tetragonal AsSn (I4mm), neutral arsenic vacancy, 32-atom cell by optB86b-vdW -> N(E) within ~0.4 eV of EF 0.341 states/eV per atom